Simulation summary

Crystal & Space group & Case & Theory & Remark & Result \\
\hline
the gas-phase reaction Li(OEt) → LiH + MeCHO & - & - & ωB97M-V//PBE0-D3(BJ) & not checked against measurements & reaction enthalpy change, ΔH_rxn (298 K) 200.8 kJ/mol; Gibbs free energy of reaction at 298 K and 1 bar 159 kJ/mol; Gibbs free energy of reaction at 500 K and 1 bar 130 kJ/mol; Gibbs free energy of reaction at 700 K and 1 bar 101 kJ/mol \\
supported Sn cluster of 6 atoms on α-SiO2(101) (cristobalite) with 4.9 single SiOH/nm² & - & best structure from the search, no reaction with the substrate & PBEsol & the same calculation in r2SCAN+rVV10 missed its lab check & −E_form per atom of the adsorbed cluster, relative to isolated adatoms (positive = stable) 2.22 eV; single-atom removal energy, referenced to an isolated adatom on the surface 3.12 eV; binding energy relative to separate adsorbed clusters of 4 and 2 atoms (positive if bound) 3.88 eV; binding energy relative to separate adsorbed clusters of 3 and 3 atoms (positive if bound) 4.79 eV \\
OH-covered Cu2O(100) (5.6 bridging OH per nm²), a model for native Cu oxide & - & tetrakis(ethylmethylamido)hafnium adsorbed, 1.43 nm² supercell & transition-state theory on optB88-vdW//r2SCAN+rVV10 & not checked against measurements & Arrhenius activation energy Ea,des for desorption of the intact molecule, T = 250 °C 1.44 eV; log10(k_des/s⁻¹) for molecular desorption at 150 °C 4.6; log10(k_des/s⁻¹) for molecular desorption at 250 °C 7.9; log10(k_des/s⁻¹) for molecular desorption at 350 °C 10.1; log10(k_des/s⁻¹) for molecular desorption at 450 °C 11.7 \\
amorphous In-Ga-Zn oxide (In:Ga:Zn = 2:1:1) & - & O atom (bonded to 3 In and 1 Ga; 3.33 Å from the defect) at interstitial H (charge +1; as a hydroxyl; nearest metals In at 2.6 Å, Ga at 2.6 Å, In at 2.7 Å, Ga at 2.8 Å and In at 2.8 Å) & HSE06 on r2SCAN geometries & such values missed their lab check; a learned potential made the glass; the sign means little, as η is near 1 & ¹⁷O quadrupolar coupling constant C_Q -1.57 MHz \\
clean (010) face of orthorhombic NiSi (Pnma, shortest axis b) & - & surface Si atom (bonded to 4 Ni, and to O of the adsorbate; 0.1 Å above the adsorbate-free surface's top heavy atom) beside adsorbed atomic O, at a coverage of 0.89/nm² & r2SCAN+rVV10 & the thin slab distorts; the surface is metastable, as it has a lower form; a bond of the surface opens & min. Si-Ni bond distance 2.28 Å; longest Si-Ni bond distance 2.38 Å; distance from surface Si to the bonded O atom of the adsorbate 1.71 Å \\
HZO (HfZrO4) & Pc & tantalum atom occupying a hafnium lattice site (Ta_{Hf}), polar orthorhombic phase, alternating Hf/Zr (001) layers, charge state +1 & r²SCAN & such values missed their lab check & defect-induced change in the 1s binding energy of one oxygen atom 3.4 Å from the center of the defect (initial-state model, relative to the perfect crystal) 0.14 eV \\
reaction Ru(tmm)(CO)3* → Ru(CO)3* + tmm* on Ru(0001) precovered with 3.8 NH per nm² & - & 1.59 nm² cell, tmm: trimethylenemethane & rev-vdW-DF2 & this method missed its lab check on clean surfaces' barriers; the barrier may be too high, as the path starts above the reactants' lowest state; DFT didn't follow the whole path & apparent activation barrier, referenced to the gas-phase reactant -2.02 eV \\
InGaZnO4 quenched into the amorphous state at 3 K ps⁻¹ & - & O atom (bonded to 2 Ga and 1 Zn; to 1 In, 2 Ga and 1 Zn without the defect; 2.46 Å from the defect) at an O vacancy (charge 0; the missing O was bonded to 2 Ga and 2 Zn; nearest metals Ga at 1.5 Å, Zn at 1.8 Å, Zn at 1.9 Å, Ga at 2.4 Å and Zn at 3.5 Å) & HSE06 on r2SCAN geometries & such values missed their lab check; a learned potential made the glass & ¹⁷O quadrupolar coupling constant C_Q 5.00 MHz \\
4H-silicon carbide & P63mc & nitrogen atom occupying a carbon lattice site (N_{C}), 4H structure, h site of the C sublattice, defect charge +1, 1 × 10^20 defects per cm³, scattering by free carriers omitted, mean over directions & HSE06 (partly with r2SCAN force constants) + T-matrix and Boltzmann transport & the same calculation in r2SCAN missed its lab check on dopants that give free carriers; the defect's scattering is probably a little low & 300 K lattice thermal conductivity with phonon MFPs boundary-limited to 20 nm 32.3 W/(m K); 300 K lattice thermal conductivity with phonon MFPs boundary-limited to 100 nm 94.4 W/(m K); 300 K lattice thermal conductivity with phonon MFPs boundary-limited to 1000 nm 240 W/(m K) \\
CHC overlayer on Ni(111) & - & surface cell area 0.85 nm² & rev-vdW-DF2 & - & work function at an adsorbate density of 4.7 nm⁻² 4.54 eV; average net Bader charge on each adsorbate at 4.7 nm^-2 -0.68 e; work function at an adsorbate density of 5.9 nm⁻² 4.27 eV; average net Bader charge on each adsorbate at 5.9 nm^-2 -0.62 e; work function at an adsorbate density of 7.1 nm⁻² 4.08 eV; average net Bader charge on each adsorbate at 7.1 nm^-2 -0.60 e \\
MoO2(NH)Br(ad) → MoO2(HBr)N(ad) step on the Mo/N termination of β-Mo2N(001) & - & - & RPBE//rev-vdW-DF2 & the program warned about an electronic state; a reactant or product has no intact minimum & intrinsic activation energy of the surface step, from the adsorbed reactant 2.10 eV \\
P_N at the 180° domain wall parallel to (21-30) in hexagonal wurtzite AlN & - & IDB* wall with one kink per 2.5 unit cells, moving by kink propagation, q = 0, wall area per defect 82 Å² & PBEsol on r2SCAN+rVV10 geometries & not checked against measurements; a deeper place may be missing & defect-to-DW binding energy (positive means attraction) 0.050 eV \\
reaction Mo(CH2CHCH2)Cp(CO)2* → Mo(cyclo[CCHCHCHCH])(CH2CHCH2)(CO)2* + H* on Mo(110) precovered with 1.1 (Cp) per nm² & - & surface cell area 1.75 nm² & RPBE//rev-vdW-DF2 & - & apparent activation barrier, referenced to the gas-phase reactant -0.95 eV; TS energy shift, covered minus clean surface, gas-referenced 0.10 eV \\
diamond cubic Si & Fd-3m & Cd on Si's site, in its lowest form at each charge & HSE06 & the spin is unsure & formation energy change ΔE_form of the defect in charge state 0 for a -1.5% hydrostatic change in cell volume 98 meV; formation energy change ΔE_form of the defect in charge state 0 for a +1.5% hydrostatic change in cell volume -98 meV; formation energy shift for q = 0 under -2% in-plane biaxial strain on (001), energetically preferred orientation 8 meV; formation energy shift for q = 0 under +2% in-plane biaxial strain on (001), energetically preferred orientation -246 meV; formation energy at -1% strain under [110] uniaxial stress relative to the unstrained crystal, charge state 0, energetically most favourable orientation 5 meV; formation energy at +1% strain under [110] uniaxial stress relative to the unstrained crystal, charge state 0, energetically most favourable orientation -94 meV \\
the gas-phase reaction PH2F → PH + HF & - & - & transition-state theory on ωB97M(2)//PBE0-D3(BJ) & not checked against measurements; the program warned about an electronic state; the products need a change of spin & log10 of the high-pressure-limit rate constant in s⁻¹ at 200 °C -20.6; log10 of the high-pressure-limit rate constant in s⁻¹ at 300 °C -14.5; log10 of the high-pressure-limit rate constant in s⁻¹ at 400 °C -10.2 \\
bare m-HfO2(001) + 0.9 HBr(ads)/nm² in a rearranged geometry & - & 1.05 nm² surface cell & HSE06//r2SCAN+rVV10 & - & vacuum level shift relative to the unmodified surface, referenced to the electrostatic potential deep in the slab -0.28 eV \\